Benchmark for W3Re (Pm-3n)

Band gap
- calculated, DFT (PBEsol): 0.00 eV
- calculated, rSCAN: 0.00 eV
- calculated, r2SCAN meta-GGA: 0.00 eV
- calculated, RPBE: 0.00 eV
- calculated, optB88-vdW: 0.00 eV
- calculated, DFT (PBE): 0.00 eV
- calculated, revPBE: 0.00 eV
- lab: 0 eV (A15, a metal, no gap)